Crystal	Case	Theory	Remark	Result
CH2NH* → CH2* + NH* on Si-terminated CoSi2(111)	-	optB88-vdW//rev-vdW-DF2	not checked against measurements	energy of reaction with all species adsorbed separately 0.25 eV
a-HfO2 with a surface OH coverage of 6.7 per nm²	reaction APTES → Si(OEt)2(C3H8N)* + OEt* (with further changes of bonds; APTES = (3-aminopropyl)triethoxysilane), 1.19 nm² cell	ωB97M-V//r2SCAN+rVV10	not checked against measurements; one patch of a glass that a learned potential made; other bonds change too	ΔE_rxn (separated reactants → adsorbed products) -2.66 eV
the reaction AlH(CH3)2F* + IrF5* → Ir(CH3)F5* + AlH(CH3)F* on Al/Ir-terminated IrAl(110)	-	rev-vdW-DF2	this method puts whole depositions too far uphill; a bond is so stretched that an adsorbate may be little more than its pieces	energy of reaction with all species adsorbed separately 0.94 eV
HCl* + O* → OH* + Cl* on an Si-terminated tetragonal-phase MoSi2(112) slab	-	optB88-vdW//rev-vdW-DF2	not checked against measurements	energy of reaction with all species adsorbed separately -1.64 eV